Computed values

amorphous Al2O3 film on amorphous InGaZnO4, Ga atom (bonded to 5 O at 1.85 to 2.03 Å; 3.6 Å from the defect's centre; 2.3 Å into the amorphous InGaZnO4 from the interface) at Sn on Ga's site with added H (charge +2; 1.1 Å into the amorphous InGaZnO4 from the interface) in a stack; DFT-HSE06 (remark: one small model of the interface; includes a wider rearrangement of the stack); gallium partial atomic charge (IAO scheme, ground state) 0.99 e